Simulation summary

Crystal & System & Functional & Remark & Result \\
\hline
bare cubic TaN(100), distorted & reaction SiMe3(NMe2) → C5H14NSi* + H* (by C-H scission, on the surface's metal atoms; SiMe3(NMe2) = (dimethylamino)trimethylsilane), 1.54 nm² cell & RPBE//r²SCAN+rVV10 & r2SCAN+rVV10 missed its lab check on barriers; a structure isn't fully relaxed; its electronic state is in doubt; the ideal slab's distortion is peculiar to this cell & reaction barrier from the adsorbed state 0.83 eV; saddle-point energy relative to the isolated reactants 1.58 eV \\
hydroxylated monoclinic ZrO2(-111), with 4.5 bridging OH per nm², carrying the product of O-H* + Ru(cymene)(chd) → O-Ru(cymene)(chd·H)* & reaction Ru(cymene)(chd·H)* + H2 → RuH(cymene)(chd·H)* + H* (with that H on an atom that held the fragment), 1.33 nm² cell & rev-vdW-DF2//r²SCAN+rVV10 & not checked against measurements & ΔE_r for forming the adsorbed products from the non-interacting reactants 0.14 eV \\
clean (111) surface of copper & bis(N,N'-diisopropylacetamidinato)manganese adsorbed, 1.48 nm² of surface per supercell & transition-state theory on optB88-vdW//r²SCAN+rVV10 & not checked against measurements; crowded by its periodic images; the adsorbed molecule has a nearly broken bond & Arrhenius E_a for molecular desorption at 250 °C 2.13 eV; 150 °C rate constant for desorption as the intact molecule, as log10(k/s⁻¹) -2.8; 250 °C rate constant for desorption as the intact molecule, as log10(k/s⁻¹) 2.0; 350 °C rate constant for desorption as the intact molecule, as log10(k/s⁻¹) 5.3; 450 °C rate constant for desorption as the intact molecule, as log10(k/s⁻¹) 7.6 \\
clean (111) surface of platinum & reaction C2H5O* + H2O → EtOH + OH* at a full inhibitor layer of ethanol (bound by EtOH → C2H5O* + ½ H2; 4.2 per nm²), 1.67 nm² slab cell, gas phase at 10 Pa & transition-state theory on r²SCAN+rVV10 & this method missed its lab check on layers' densities and losses; other bonds change too & Arrhenius activation energy for reaction from the adsorbed state (250 °C) 1.27 eV; log10 of the prefactor of the reaction from the adsorbed state in s⁻¹ at 250 °C 13.3; log10 of the surface reaction rate constant relative to the adsorbed state, k in s⁻¹, T = 250 °C 1.0; log10(k_rev/s⁻¹) at 250 °C 5.6; Arrhenius-form activation energy for release of the gaseous product from the surface at 250 °C 0.84 eV; log₁₀ of the Arrhenius prefactor for desorption of the gaseous reaction product, in s⁻¹, at 250 °C 16.9 \\
clean TiN(100) & reaction C7H5O2* → C7H5O* + O* at a full inhibitor layer of benzoic acid (bound by PhCOOH → C7H5O2* + ½ H2; 5.6 per nm²), 1.78 nm² of surface per supercell & r²SCAN+rVV10 & - & Bader atomic charge of the Ti atom taking part in the reaction, at the transition state 1.96 e; Bader atomic charge of the O atom taking part in the reaction, at the transition state -0.92 e; Bader atomic charge of the C atom taking part in the reaction, at the transition state 0.66 e \\
bare Ir(111) & MoO2Cl2 adsorbed on a full inhibitor layer of aniline (bound by aniline → aniline*; 1.3 per nm²), less one molecule per cell,, 1.59 nm² cell & rev-vdW-DF2//r²SCAN+rVV10 & not checked against measurements; a better pose may have been missed & molecular adsorption energy (negative if bound) -2.09 eV \\
Ru(0001)-(2×2)-O (0.25 ML, hcp sites) & reaction HfCl4 → HfCl3* + Cl* at a full inhibitor layer of (dimethylamino)trimethylsilane (bound by SiMe3(NMe2) → SiC3H9* + C2H6N*; 1.1 per nm²), less one molecule per cell,, 1.76 nm² slab cell, gas phase at 10 Pa & transition-state theory on r²SCAN+rVV10 & not checked against measurements; with estimated vibrations & Arrhenius activation energy for reaction from the adsorbed state (250 °C) 0.63 eV; log10 of the prefactor of the reaction from the adsorbed state in s⁻¹ at 250 °C 13.1; log10 of the surface reaction rate constant relative to the adsorbed state, k in s⁻¹, T = 250 °C 7.0; log10(k_rev/s⁻¹) at 250 °C 10.0; log10 of the forward rate per site in s⁻¹ at 250 °C, ignoring the reverse reaction 4.1 \\
amorphous SiO₂ surface with an OH density of 4.1 nm⁻² & reaction O-H* + Ni(dmap)2 → O-Ni(dmap)* + Hdmap (Ni(dmap)2 = bis(1-dimethylamino-2-propoxo)nickel) at a full inhibitor layer of (dimethylamino)trimethylsilane (bound by SiMe3(NMe2) + H* → SiC3H9* + C2H7N; 2.8 per nm²), less one molecule per cell,, 1.45 nm² of surface per supercell & rev-vdW-DF2//r²SCAN+rVV10 & not checked against measurements; one patch of a glass that a learned potential made; the slab has a lower form & reaction energy between isolated reactants and isolated products 0.75 eV \\
bare W(110) & reaction Mo(cht)(CO)3 → C10H7MoO3* + H* (by C-H scission; Mo(cht)(CO)3 = tricarbonyl(cycloheptatriene)molybdenum) at a full inhibitor layer of butylphosphonic acid (bound by BuPO3H2 → PC4H10O3* + ½ H2; 5.4 per nm²), 1.48 nm² cell, gas at 10 Pa & transition-state theory on r²SCAN+rVV10 & not checked against measurements; a surface atom is drawn up, over an unknown barrier; from a constrained structure, not a true saddle; the final products' energy is unknown; the inhibitors move aside, over an unknown barrier; with estimated vibrations & log10(net TOF / s⁻¹) at 150 °C, without competing reactions -110.6; log10(net TOF / s⁻¹) at 250 °C, without competing reactions -90.4; log10(net TOF / s⁻¹) at 350 °C, without competing reactions -76.6 \\
amorphous Si2N2O with 1.7 NH2, 3.4 OH and 3.4 NH per nm² & reaction N-H* + Ru(EtCp)2 → N-Ru(EtCp)* + EtCpH (Ru(EtCp)2 = bis(ethylcyclopentadienyl)ruthenium) at a full inhibitor layer of (dimethylamino)trimethylsilane (bound by SiMe3(NMe2) + H* → SiC3H9* + C2H7N; 2.5 per nm²), less one molecule per cell,, 1.18 nm² cell, gas at 10 Pa & transition-state theory on rev-vdW-DF2//r²SCAN+rVV10 & not checked against measurements; its edge-sharing tetrahedra may be unusually reactive; one patch of a glass that a learned potential made; the slab has a lower form; with estimated vibrations & log10 of the surface reaction rate constant relative to the adsorbed state, k in s⁻¹, T = 250 °C -12.7 \\
wurtzite CoO(0001) with 5.7 bridging OH per nm² (a model of cobalt's native oxide) & H2O adsorbed on a full inhibitor layer of butylphosphonic acid (bound by BuPO3H2 → PC4H10O3* + H*; 2.8 per nm²), 1.40 nm² cell & transition-state theory on optB88-vdW//r²SCAN+rVV10 & r2SCAN+rVV10 missed its lab check on layers' densities and losses; includes a rearrangement of the surface; this method nearly closes the oxide's gap & Arrhenius E_a for molecular desorption at 250 °C 0.48 eV; 150 °C rate constant for desorption as the intact molecule, as log10(k/s⁻¹) 10.9; 250 °C rate constant for desorption as the intact molecule, as log10(k/s⁻¹) 12.0; 350 °C rate constant for desorption as the intact molecule, as log10(k/s⁻¹) 12.7 \\
F-terminated amorphous HfO₂ (6.7 F nm⁻²) & reaction MoOCl4 → MoOCl3* + Cl* (with one of the surface's O pulled off it and onto the Mo in the product's settled form), 1.19 nm² slab cell, gas phase at 10 Pa & transition-state theory on rev-vdW-DF2//r²SCAN+rVV10 & this method missed its lab check on sticking probabilities; a lower path may exist; an unconfirmed saddle; one patch of a glass that a learned potential made; the product can fall back, so it assumes a further step that takes 1 s; the slab has a lower form; with estimated vibrations & log10(net TOF / s⁻¹) at 150 °C, without competing reactions 1.4; log10(net TOF / s⁻¹) at 250 °C, without competing reactions 0.8; log10(net TOF / s⁻¹) at 350 °C, without competing reactions -1.3; log10(net TOF / s⁻¹) at 450 °C, without competing reactions -2.8 \\
clean NiAl(110) & reaction MoOCl4 → MoOCl3* + Cl*, 0.92 nm² of surface per supercell & optB88-vdW//r²SCAN+rVV10 & r2SCAN+rVV10 missed its lab check on barriers & reaction barrier from the adsorbed state 0.07 eV; saddle-point energy relative to the isolated reactants -2.87 eV \\
clean CoSi₂(111) terminated by a Si-Co-Si trilayer & reaction [C6H5N]H* + MoO2Cl2 → [C6H5N]MoOCl2(OH)* at a full inhibitor layer of aniline (bound by aniline → C6H6N* + H*; 3.6 per nm²), 1.10 nm² of surface per supercell & rev-vdW-DF2//r²SCAN+rVV10 & not checked against measurements & ΔE_r for forming the adsorbed products from the non-interacting reactants -0.25 eV \\
hydroxylated hexagonal La2O3(0001), with 10.0 OH per nm² & reaction C4H9S* + H* → BuSH at a full inhibitor layer of butanethiol (bound by BuSH + OH* → C4H9S* + H2O; 5.8 per nm²), 1.20 nm² cell & transition-state theory on ωB97M-V//r²SCAN+rVV10 & r2SCAN+rVV10 missed its lab check on layers' densities and losses; the slab has a lower form; the surface has many forms, and lower ones may exist & forward activation energy from the Arrhenius equation at 250 °C 0.87 eV; common logarithm of the forward-reaction rate coefficient in s⁻¹ at 250 °C 4.5; log10(k_rev/s⁻¹) at 250 °C 11.0; Arrhenius-form activation energy for release of the gaseous product from the surface at 250 °C 0.96 eV; decadic logarithm of the rate constant for release of the gaseous product from the surface in s⁻¹ at 250 °C 8.6 \\
Si0.5Ge0.5(100)-(2×1), with one H on each dimer atom & (tert-butyl)phosphine adsorbed, 1.22 nm² cell, gas at 10 Pa & transition-state theory on HSE06-D3(BJ)//r²SCAN+rVV10 & not checked against measurements; one random arrangement of the alloy & log10 of the equilibrium fractional coverage of the molecular (non-dissociated) precursor state at 250 °C, ignoring its reactions -8.1 \\
pristine C54-TiSi₂(001) & reaction [C2H5O]* + MoCl5 → Cl* + [C2H5O]MoCl4 at a full inhibitor layer of ethanol (bound by EtOH → C2H5O* + H*; 5.1 per nm²), 1.57 nm² slab cell, gas phase at 10 Pa & transition-state theory on rev-vdW-DF2//r²SCAN+rVV10 & not checked against measurements; an unconfirmed saddle; the adsorbed precursor is ionized, so this holds only at about one per cell; the separated products may be too high; the slab has a lower form; with estimated vibrations & log10(net TOF / s⁻¹) at 250 °C, without competing reactions 0.8; log10(net TOF / s⁻¹) at 400 °C, without competing reactions 0.1; log10(net TOF / s⁻¹) at 550 °C, without competing reactions -0.3 \\
amorphous MoO₃ with 4.1 OH/nm² (model of the native oxide on Mo) & reaction [C2H3O2]* + Ru(EtCp)2 → EtCp* + [C2H3O2]Ru(EtCp)* (Ru(EtCp)2 = bis(ethylcyclopentadienyl)ruthenium) at a full inhibitor layer of acetic acid (bound by AcOH + OH* → C2H3O2* + H2O; 4.1 per nm²), less one molecule per cell,, 1.46 nm² of surface per supercell & HSE06-D3(BJ)//r²SCAN+rVV10 & not checked against measurements; a structure isn't fully relaxed; one patch of a glass that a learned potential made; the reference layer relaxed to a lower form & ΔE_r for forming the adsorbed products from the non-interacting reactants 1.28 eV \\
clean (110) surface of molybdenum & tris(tert-butoxy)(hydroxy)silane adsorbed on a full inhibitor layer of butanethiol (bound by BuSH → C4H9S* + ½ H2; 5.9 per nm²), 1.54 nm² of surface per supercell & optB88-vdW//r²SCAN+rVV10 & not checked against measurements & molecular adsorption energy (negative if bound) -0.89 eV \\
bare amorphous Al₂O₃ surface & bis(ethylbenzene)molybdenum adsorbed, 1.11 nm² slab cell, gas phase at 10 Pa & transition-state theory on ωB97M-V//r²SCAN+rVV10 & not checked against measurements; crowded by its periodic images; includes a rearrangement of the surface; one patch of a glass that a learned potential made & log10 of the equilibrium fractional coverage of the molecular (non-dissociated) precursor state at 250 °C, ignoring its reactions 0.0 \\
Si(100)-(2×1), with one H on each dimer atom & reaction Si-H* + Mo(NtBu)2(NMe2)2 → Si-(Mo(NtBu)2(NMe2)2·H)* (Mo(NtBu)2(NMe2)2 = bis(tert-butylimido)bis(dimethylamido)molybdenum), 2.36 nm² cell, gas at 10 Pa & transition-state theory on optB88-vdW//r²SCAN+rVV10 & r2SCAN+rVV10 missed its lab check on sticking probabilities; the product can fall back, so it assumes a further step that takes 1 s; with estimated vibrations & log10(net TOF / s⁻¹) at 150 °C, without competing reactions -9.9; log10(net TOF / s⁻¹) at 250 °C, without competing reactions -11.0; log10(net TOF / s⁻¹) at 350 °C, without competing reactions -11.7; log10(net TOF / s⁻¹) at 450 °C, without competing reactions -12.2 \\
β-Mo₂N-type W₂N(001), tetragonal, bare & reaction Ru(EtCp)2 → C14H17Ru* + H* (by C-H scission, on the surface's metal atoms; Ru(EtCp)2 = bis(ethylcyclopentadienyl)ruthenium) at a full inhibitor layer of (dimethylamino)trimethylsilane (bound by SiMe3(NMe2) → SiC5H14N* + ½ H2; 2.0 per nm²), less one molecule per cell,, 1.46 nm² of surface per supercell & optB88-vdW//r²SCAN+rVV10 & not checked against measurements; its electronic state is in doubt; the slab has a lower form & ΔE_r for forming the adsorbed products from the non-interacting reactants -1.69 eV \\
amorphous Si3N4 with 4.3 NH2 and 4.3 NH per nm² & tetrakis(dimethylamido)hafnium adsorbed on a full inhibitor layer of benzoic acid (bound by PhCOOH + NH2* → C7H5O2* + NH3; 4.3 per nm²), less one molecule per cell,, 1.16 nm² cell, gas at 10 Pa & transition-state theory on HSE06-D3(BJ)//r²SCAN+rVV10 & not checked against measurements; one patch of a glass that a learned potential made; the slab has a lower form; with estimated vibrations & log10 of the equilibrium fractional coverage of the molecular (non-dissociated) precursor state at 250 °C, ignoring its reactions -8.1 \\
amorphous WO3 with 4.1 OH per nm² (a model of tungsten's native oxide) & MoO2Cl2 adsorbed on a full inhibitor layer of trimethoxy(propyl)silane (bound by Si(nPr)(OMe)3 + H* → SiC5H13O2* + CH4O; 2.0 per nm²), less one molecule per cell,, 1.46 nm² cell & transition-state theory on ωB97M-V//r²SCAN+rVV10 & not checked against measurements; one patch of a glass that a learned potential made; with estimated vibrations & 250 °C rate constant for desorption as the intact molecule, as log10(k/s⁻¹) 12.0 \\